First-principles data

Formula; Space group; Case; Method; Result
alpha-BeO; -; Ag on Be's site; HSE06; "dNN(Ag–O) at q = -1 2.06 angstrom; displacement of Ag from the lattice site in charge state -1 0.06 angstrom; dNN(Ag–O) at q = -3 2.11 angstrom; displacement of Ag from the lattice site in charge state -3 0.13 angstrom"
ferroelectric LiTaO3; R3c; interstitial Ag; HSE06; dNN(Ag–O) at q = +5 1.97 angstrom